Simulation summary

At the r²SCAN level, an O atom (bonded to 1 In, 1 Ga and 2 Zn; 2.85 Å from the defect) at an O vacancy holding one H (charge +1; as H on metal; the missing O was bonded to 2 In and 1 Ga; nearest metals In at 1.9 Å, In at 2.1 Å, Ga at 2.8 Å, Zn at 3.3 Å and Ga at 3.4 Å) in amorphous multicomponent oxide with In, Ga and Zn cations in a mole ratio of 1:3:2 (remark: not checked against measurements; a learned potential made the glass; without the cell's charged background, about 0.2 eV higher per unit of positive charge; with the core hole its sign may differ) shows an O 1s BE shift (initial state only) vs. mean O BE of the defect-free film of 0.50 eV and an initial-state contribution to the O 1s binding energy shift, referenced to the same atom with no defect present of 0.03 eV.
According to harmonic transition-state theory on rev-vdW-DF2, the reaction CHCHCCHCH* + O* → CHCHCCHC* + OH* on the Ir(100) surface (remark: this method missed its lab check on barriers) has a log10 kb (s⁻¹ per site, unit coverages) at 300 °C of 11.7.
At the vdW-DF2 level, Pt(MeCp)Me3 adsorbed on Ru(0001), with a quarter layer of O in hcp hollows (2×2) (coverage 0.99 per nm², intact) (remark: partly dissociated, with a bond stretched by over 18%) shows a shortest Pt-Ru bond length between adsorbate and surface of 2.74 Å.
According to HSE, Re on Li's site in ferroelectric LiNbO3 (space group R3c) (remark: a charge may not be stable) has a ZPL position for hole capture by a center of charge +3 of 2.60 eV, a Franck–Condon shift for hole capture at charge +3 of 1.21 eV, an average vibrational quantum for hole capture by a center of charge +3 of 73 meV, a lower limit on the Huang–Rhys factor for hole capture by a center of charge +3 of 16.7, a classical NMP hole-capture barrier (initial charge state +3) of 0.40 eV and a luminescence peak if a centre of charge +3 captures a hole radiatively of 1.39 eV.
At the r2SCAN molecular dynamics level, one impact of a neutral 25 eV Ar atom on H-saturated Si(111) (one H per top Si) after 5.2 nm⁻² of exchange, F replacing H (incident along the normal, aimed at a point 0.1 Å from the highest Si atom, on a line that passes 0.10 Å from H 1.5 Å above the top and 0.10 Å from Si at the top, slab at 0 K) (remark: one trajectory, not a mean) shows a max. Ar depth relative to the highest host atom (positive below, negative above) of 0.00 Å, a minimum projectile–F separation during the impact of 2.85 Å, a minimum projectile–H separation during the impact of 1.26 Å, a minimum projectile–Si separation during the impact of 1.94 Å, an energy of the most energetic Si recoil in the target of 6.86 eV and an energy of the most energetic F recoil in the target of 0.27 eV.
At the TASK on r2SCAN+rVV10 geometries level, Zn-doped γ-InSe (space group R3m), 2% Zn on the In sublattice, 3.4×10²⁰ cm⁻³ (bulk layered crystal, periodic array of neutral dopants, site beside 3 Se and 1 In (in its layer's lower half, along z), at the undoped r2SCAN+rVV10 lattice, site symmetry 3m, no spin-orbit coupling) (remark: not checked against measurements; another form is close in energy, and other methods may prefer it) shows a ΔEV on doping (host-core aligned) of 0.073 eV, an unfolded spectral weight of the valence band maximum of 95 %, a projection of the VBM state onto Zn of 1.6 %, a host-core-aligned shift of the conduction band minimum (CBM) with doping of 0.036 eV, a Bloch character retained by the conduction band edge of 99 % and a proportion of the CBM wavefunction residing on Zn of 0.3 %.
According to ωB97M-V/C-PCM//B3LYP-D4, the reaction of the SiGe model cluster GeH(OH)₂-SiH₃ with OH⁻ and N(CH₃)₄⁺ in water that breaks the Ge–Si bond (3 further explicit waters, etchant at 1 mol/L, its parts already together, associative path) (remark: this method missed its lab check) has a Gibbs free energy of association of the separated reactants into the reactant complex at 25 °C of 3.1 kJ mol⁻¹, a first transition-state Gibbs energy referenced to infinitely separated reactants (germanium–oxygen bond formation and 2 hydrogen transfers, 25 °C) of 20.6 kJ mol⁻¹, a free energy of intermediate 1 (adduct) at 25 °C with respect to the separated reactants of 0.5 kJ mol⁻¹, a ΔG‡(TS2) with respect to the separated reactants for Ge–Si bond scission at 25 °C of 58.0 kJ mol⁻¹, a ΔG(separated reactants → Int2) at 25 °C, with the bond cleaved and a new substituent on the central atom of 51.6 kJ mol⁻¹ and a Gibbs free energy of TS3 (H transfer) relative to the separated reactants at 25 °C of 57.7 kJ mol⁻¹.
At the r2SCAN-D4//rev-vdW-DF2 level, solid Pd(C9H5F5NO)2 (C9H5F5NO has SMILES [O-]C(=Cc1ccccn1)C(F)(F)C(F)(F)F) (molecular crystal, space group P21/c, 2 formula units per primitive cell) (remark: the same calculation in rev-vdW-DF2 missed its lab check on differences between like compounds) shows a ΔH_sub(298 K) of 150.2 kJ mol⁻¹.
According to RPBE on r2SCAN geometries, Ga migration by the vacancy mechanism in HfN (space group Fm-3m) (on N's site, paired with a vacancy of N) (remark: the same calculation in r2SCAN missed its lab check) has an Ea for diffusion at constant cv of 3.05 eV.
According to rev-vdW-DF2, Si₂H₆ adsorbed on CsCl-type RuSi(110), Ru/Si termination, F precoverage 12.3 nm⁻² (0.97 nm² cell) (remark: the surface itself rearranges; the layer rearranges into a lower form than its reference; an adsorbed state may be short-lived; it may split as it lands; the layer has a lower arrangement that the search missed; may include a further rebuilding of the surface) has a r_max(Si–H), adsorbate-internal bonds of 1.52 Å and a d_Si–Si of the adsorbed species of 2.35 Å.
According to HSE, a Sr–S defect pair (Sr_Hf–S_O) in monoclinic HfO₂ (charge -1, spin 1/2, on the O site with 3 Hf at a mean 2.08 Å, about C1 symmetry, nucleus: Sr with 6 O at 2.27 to 2.47 Å and 1 S at 2.92 Å, part of the defect, 2.92 Å from the atom with the most spin) (remark: this charge is never the stable one; the isotropic part lacks core polarization) has a ⁸⁷Sr hyperfine principal value A1 (ordered by increasing magnitude) of -2.86 MHz, a strontium-87 hyperfine tensor eigenvalue with the middle absolute value of -2.93 MHz and a largest-magnitude principal value of the ⁸⁷Sr hyperfine tensor of -9.41 MHz.
At the LAK on r2SCAN geometries level, an O atom (neighbours Zn at 1.96 Å (which has 4 O), In at 2.15 Å (5 O), In at 2.15 Å (4 O), Zn at 2.21 Å (5 O); 2.2 Å from the defect) at an O vacancy (charge +2; the missing O was bonded to 1 In and 3 Zn; nearest metals Zn at 2.0 Å, Zn at 2.1 Å, Zn at 2.5 Å, In at 2.8 Å and In at 2.9 Å) in In-Zn-O in the amorphous phase (In:Zn at. ratio 1:2) (remark: such values missed their lab check; a learned potential made the glass; includes a lasting rearrangement of the glass) shows an electric quadrupole coupling constant C_Q of the O-17 nucleus of 3.04 MHz and a quadrupolar asymmetry of 0.54.
According to HSE06 ΔSCF on r2SCAN+rVV10 geometries, a C atom (bonded to 3 H and Ga; one of 3 alike) of intact adsorbed GaMe3 on AlN(10-10), with one OH on each top Al and one H on each top N (coverage 1.08 per nm²) (remark: not checked against measurements; the surface is metastable, as it has a lower form) has a C 1s core-level shift (CLS) referenced to C with 3 H and one Ga as bonded neighbors in the free TMGa molecule of -1.66 eV.
According to rev-vdW-DF2, a single Mn adatom supported on a WS₂ monolayer sheet (remark: the same calculation in r2SCAN+rVV10 missed its lab check on metal adatoms; functionals disagree on its spin) has an adatom adsorption energy, E_ads = E(slab+atom) − E(slab) − E(atom) of -0.726 eV.
At the harmonic transition-state theory on r2SCAN+rVV10//rev-vdW-DF2 level, the reaction MoO2I2* → MoOI2* + O* on Mo(110) precovered with 10.7 CO per nm² (1.12 nm² cell) (remark: the same calculation in rev-vdW-DF2 missed its lab check on clean surfaces' barriers; the layer rearranges into a higher form than its reference, and a lower one may exist; the saddle has no imaginary mode on a rigid slab; may be too fast, as any rise to the separated fragments isn't counted) shows a log10 of the forward rate constant in s⁻¹ at 200 °C of 4.5, a log10 of the forward rate constant in s⁻¹ at 300 °C of 5.9 and a log10 of the forward rate constant in s⁻¹ at 400 °C of 6.9.
According to r²SCAN, Ti-alloyed polar Pca2₁ Hf₀.₂₅Zr₀.₇₅O₂ with Ti on 3.12% of cation sites (stress-free, one quasi-random Zr24Hf7TiO64 cell) (remark: not checked against measurements) has a BH of 191 GPa and an isotropic aggregate shear modulus, (GV + GR)/2 of 105 GPa.
According to HSE, a Zr–N defect pair (Zr_La–N_O) in A-type La₂O₃ (in its lowest form at each charge) (remark: an unsure charge correction; its two charges lie on unlike sites or axes; not checked against measurements) has a d(ET − EV)/dp, +3/0 level of -15 meV/GPa and a pressure coefficient of the depth of the (+3/0) charge transition level below the conduction band edge of 20 meV/GPa.
At the ωB97X-D3(BJ) level, the transition state of the gas-phase ligand exchange GaF3 + GeH4 → GaHF2 + GeH3F (singlet path) shows a d(Ge–F) of the forming bond of 2.06 Å and a Ge–F Mayer bond order (forming bond) of 0.37.
According to rev-vdW-DF2 on r2SCAN+rVV10 geometries, one H2O molecule in Nb₂O₅ in the amorphous state (at one cell's lowest site, centred 2.34 Å from the nearest atom of the undisturbed glass, closest contact H to O 1.72 Å) (remark: not checked against measurements; a learned potential made the glass; for the intact gas, which may also react with the glass) has a dissolution energy (referenced to the free gas, negative if favorable) of -1.10 eV.
According to harmonic transition-state theory on r2SCAN+rVV10//rev-vdW-DF2, the surface step Al(CH₃)₃(ads) → Al(CH₃)₂(ads) + CH₃(ads) on Al/Ni-terminated NiAl(110) with a preadsorbed PF₃ coverage of 3.2 nm⁻² (0.94 nm² cell) (remark: the same calculation in rev-vdW-DF2 missed its lab check on clean surfaces' barriers) has a log10 kb (s⁻¹ per site, unit coverages) at 300 °C of 7.5 and a log10 of the reactive sticking coefficient at 300 °C, neglecting site blocking by the layer of -1.0.
According to r²SCAN, polar orthorhombic (Pca21) HfO2 with S on 6.25% of the anion sites (stress-free, Hf32O60S4 cell, uniform polarization reversal through the tetragonal structure) (remark: the same calculation in r2SCAN+rVV10 missed its lab check; the tetragonal structure is distorted; real films switch at far lower fields) has a homogeneous-switching coercive field from the path's steepest slope, forward of 17.1 MV/cm and an intrinsic Ec from the steepest slope of the path (backward) of 17.2 MV/cm.
According to HSE06 on r2SCAN+rVV10 geometries, polar orthorhombic (Pca21) ZrO2 with Ca on 6.25% of the cation sites and compensating vacancies on 3.12% of the O sites (clamped to the polar phase's (001) plane at -2% biaxial strain, in its own lowest orientation, one quasi-random Zr30Ca2O62 cell) (remark: not checked against measurements) has a calculated electronic band gap (counting any defect levels) of 5.34 eV.
At the optB86b-vdW on r2SCAN geometries level, a neutral Nb vacancy in NbSi2 (space group P6222) (rich limits set by the pure elements or spontaneous vacancies, ignoring other compounds) (remark: not checked against measurements) shows a defect formation energy (Nb-rich) of 3.65 eV and a defect formation energy (Si-rich) of 2.05 eV.
According to r2SCAN with semicore states, an O atom (bonded to 2 Ga and 1 Zn at 1.83 to 1.97 Å) in Ga-Zn-O in the amorphous phase (Ga:Zn at. ratio 1:1) (defect-free, quenched sample 6) (remark: such values missed their lab check; a learned potential made the glass) has an electric quadrupole coupling constant C_Q of the O-17 nucleus of 4.97 MHz.
According to HSE06//r2SCAN+rVV10, bare TiO₂-terminated tetragonal SrTiO₃(001) (1.21 nm² cell) has a vacuum-referenced VBM of the slab's upper half of -6.16 eV and a CBM of the slab's upper half vs. vacuum of -3.30 eV.
According to DD-PBE0, interstitial H in amorphous In-Sn oxide (In:Sn = 9:1) (153-atom sample no. 4) (remark: a learned potential made the glass; the activation energy is too high, to judge by measurements on In-Ga-Zn oxides) has an Em (long-range, from the deepest site), q = +1 of 1.14 eV.
At the r2SCAN+rVV10 level, TiO₂ in the rutile structure with Ti partially replaced by Sc and P (1 and 1, respectively, in 16 formula units) (lowest arrangement found, stress-free, space group Fmm2, the ideal rutile cell's axes a ≤ b) (remark: not checked against measurements) shows a cell parameter a of 4.564 Å, a lattice constant b of 4.564 Å, a c-axis length of 2.948 Å and a formula-unit volume of 30.69 Å^3.
According to r2SCAN-D4//ωB97X-D3(BJ), the gas-phase dissociative electron attachment e⁻ + V(SMe)4 → V(SMe)3⁻ (rearranged) + SMe (remark: not checked against measurements) has a 0 K thermochemical threshold energy of 1.28 eV.
According to optB88-vdW on rev-vdW-DF2 geometries, an ordered monolayer of the phosphonic acid C6H2F5O3P (R-PO(OH)2 → RPO3H* + ½ H2, R = pentafluorophenyl) on pristine (111) facet of Au (3.92 molecules per nm², 2 per cell) (remark: this kind of calculation missed its lab check; such changes were mostly too negative; noisy by about 0.05 eV; without the herringbone reconstruction) has a work function shift ΔΦ on coating of 0.63 eV.
At the PBEsol on HSE06 geometries level, a Cl–C defect pair (Cl_O–C_O) in monoclinic O₂Zr (space group P2₁/c) (charge 0, spin 1/2, on the O site with 4 Zr at a mean 2.21 Å and the O site with 3 Zr at a mean 2.09 Å, about C1 symmetry, nucleus: Zr with 6 O at 2.03 to 2.22 Å and 1 Cl at 2.44 Å, 4.71 Å from the atom with the most spin) (remark: this charge is never the stable one; the isotropic part is numerically unsure by about 3 MHz; the isotropic part lacks core polarization) shows a ⁹¹Zr isotropic hyperfine coupling constant of -13.7 MHz.
At the r²SCAN level, an O atom (bonded to 2 In and 2 Ga; 3.25 Å from the defect) at an O vacancy with one H 2.3 Å away (charge -1; as H on metal; the missing O was bonded to 2 In and 1 Zn; the metals nearest to the vacant site are In at 1.6 Å, In at 1.8 Å, Zn at 2.3 Å, Zn at 2.8 Å and Zn at 3.3 Å) in amorphous multicomponent oxide with In, Ga and Zn cations in a mole ratio of 2:1:2 (remark: not checked against measurements; a learned potential made the glass; metals trap two of the electrons, and in HSE06 such forms are almost never as stable as charge +1; without the cell's charged background, about 0.2 eV higher per unit of positive charge; with the core hole its sign may differ) shows an O 1s BE shift (initial state only) vs. mean O BE of the defect-free film of 0.59 eV and an initial-state contribution to the O 1s binding energy shift, referenced to the same atom with no defect present of -0.20 eV.
At the GGA-PBEsol level, monoclinic Hf₀.₂₅Zr₀.₇₅O₂, space group P21/c, doped with calcium (6.25% of cation sites) and containing 3.12% compensating oxygen vacancies (stress-free, one quasi-random Zr23Hf7Ca2O62 cell) (remark: not checked against measurements) shows a calculated electronic band gap (counting any defect levels) of 3.65 eV.